First-principles data

r²SCAN+rVV10 predicts that trihydrido(trimethylamine)aluminium adsorbed on amorphous SiO2 with 4.1 OH per 100 Å² of surface (supercell area of 1.45 nm²) (remark: one patch of a glass that a learned potential made; the slab has a lower form) has a dipole moment change per cell upon adsorption (positive end outward = positive) of -0.08 e Å, a vibrational zero-point term in the adsorption energy of 0.07 eV and an entropy change upon adsorption within the harmonic approximation, T = 250 °C, p = 1 bar of -165 J/(mol K).